DFT results

At the DFT (PBEsol) level, P42/nmc-phase ZrO2 whose cation sites are 12.5% Al and whose O sites are 3.12% vacant, the vacancies compensating the dopant (epitaxially strained to the (001) plane of the polar phase at +2% biaxial strain, in its own lowest-energy orientation, single Zr28Al4O62 SQS) (remark: not checked against measurements; the tetragonal cell is distorted, and is tetragonal only on average) shows a calculated E_gap (counting any defect levels) of 3.74 eV.
At the r2SCAN ΔSCF on r2SCAN+rVV10 geometries level, a surface Zr atom (bonded to 6 O, and to N of the adsorbate; 0.9 Å below the adsorbate-free surface's top heavy atom; one of 2 alike) beside intact adsorbed Sn(NMe2)4 on pristine monoclinic ZrO2(-111) (surface coverage 0.75 nm⁻²) (remark: its lab check passed, but had no case like this; less sure for a transition metal in a compound) shows a Zr 3d5/2 core-level shift excluding final-state screening, relative to the same line of the substrate of -0.25 eV.
At the r2SCAN+rVV10 level, Y-alloyed layered hexagonal AlN (buckling fixed at zero) with an overall Y cation fraction of 8.33% and layer-by-layer dopant filling of contiguous basal planes (unstrained Al44Y4N48 supercell) (remark: not checked against measurements) shows a relative energy (wurtzite phase = 0) of 224.0 meV per formula unit.
According to LAK on r2SCAN geometries, InAlP2 (P-4m2) with Si on 6.25% of the P sites (1.4×10²¹ cm⁻³) (ordered alloy, periodic array of neutral dopants, at the undoped r2SCAN lattice, no spin-orbit coupling) (remark: not checked against measurements) has a calculated EC − EV of the undoped host of 2.322 eV.
At the rev-vdW-DF2//r2SCAN+rVV10 level, SiH2(NEt2)2 adsorbed on bare InP(110) (undissociated, 0.51 molecules/nm²) (remark: the same calculation in r2SCAN+rVV10 missed its lab check) shows an E_ads (negative for stable adsorption) of -1.02 eV.
According to PBEsol on HSE06 geometries, Ge incorporated on the Y sublattice paired with an O self-interstitial in cubic yttrium(III) oxide (charge 0, spin 1/2, on the Y site with 6 O at a mean 2.28 Å, about C1 symmetry, nucleus: Y with 7 O at 2.17 to 3.03 Å, 2.17 Å from the atom with the most spin) (remark: this charge is never the stable one; the isotropic part lacks core polarization) has an isotropic part of the ⁸⁹Y hyperfine tensor of 2.86 MHz and an Y-89 axial HFCC b (A∥ = a_iso + 2b) of -0.36 MHz.
At the HISS level, interstitial O in amorphous In-Ga-Zn oxide (In:Ga:Zn = 2:3:1) (at a site where it rests at charge 0 as a peroxide ion, with O bonded to Ga at 1.90 Å, In at 2.16 Å, and O bonded to Ga at 1.94 Å, Zn at 2.18 Å, Fermi level at the conduction band minimum, against ½O2) (remark: a learned potential made the glass; not checked against measurements, and a related check on crystals missed; a single hole may be bound too weakly; one site in one model; includes a lasting rearrangement of the glass) shows a formation energy of the defect in the -1 charge state of -0.30 eV.
According to HISS, P on Ge's site next to a vacancy of Si in zinc-blende SiGe (F-43m) (an ordered alloy, net spin 2 μB at charge -1 and 1 μB at charge -2) (remark: the spin is unsure; such values missed their lab check) has a Franck–Condon energy EFC in final charge state -1, from the ground-state geometry of initial charge state -2 of 0.19 eV, a Huang–Rhys S of the final charge state -1 after a vertical transition at the geometry of charge state -2 of 13, an effective vibrational quantum ħΩ at charge -1 along the generalized coordinate Q between charge states -1 and -2 of 15 meV, a Franck–Condon energy EFC in final charge state -2, from the ground-state geometry of initial charge state -1 of 0.17 eV, a Huang–Rhys S of the final charge state -2 after a vertical transition at the geometry of charge state -1 of 12 and an effective vibrational quantum ħΩ at charge -2 along the generalized coordinate Q between charge states -1 and -2 of 14 meV.
According to HSE06 on r2SCAN geometries, an O atom (bonded to 1 In, 1 Ga and 2 Zn; 2.76 Å from the defect) at interstitial H (charge -1; as H on metal; nearest metals Zn at 1.6 Å, In at 1.9 Å, Zn at 2.4 Å, Zn at 2.5 Å and Ga at 2.9 Å) in amorphous In-Ga-Zn-O (In:Ga:Zn = 2:1:3) (remark: such values missed their lab check; a learned potential made the glass; usually not the lowest form at this charge) has a ¹⁷O C_Q of -3.32 MHz.
At the r2SCAN+rVV10 level, one NH3 molecule in a-SiO_x with x = 1.75 (simulation cell: Si40O70) (at rest in the deepest energy well of a single cell, centered 2.29 Å from the closest atom of the undisturbed matrix, with a closest contact of 1.94 Å between H and O) (remark: the glass is a bond-switching model) shows a q_Bader(molecule) of 0.07 e, a bond length (maximum over the molecule's bonds) of 1.025 Å, a largest shift in position of a host atom of 0.35 Å and a glass-network distortion energy ΔE_dist of 1.32 eV.
At the rev-vdW-DF2 level, the reaction Ir(cod)(Cp)* + O* → Ir(cyclo[CCHCHCHCH])(cod)* + OH* on Ir(211) precovered with 7.7 O per nm² (1.82 nm² cell, cod: 1,5-cyclooctadiene) (remark: this method missed its lab check on clean surfaces' barriers; the barrier may be too low, as DFT didn't follow the whole path) shows an E_act vs. separately adsorbed reactants of 0.73 eV.
According to HSE06 ΔSCF on r2SCAN+rVV10 geometries, a Cl atom (bonded to Al of the surface; accepting an H bond from N) of reacted SiH2Cl2 (split into ClFH2Si (with F from the slab, with no bond to the surface) and Cl (on Al)) on AlN(10-10), with one F on each top Al and one H on each top N (surface coverage 1.08 nm⁻²) (remark: not checked against measurements; other products may be lower) has an EB(Cl 2p3/2) − EB(Cl 2p3/2, Cl bonded to Si in SiH2Cl2 gas) of -1.19 eV.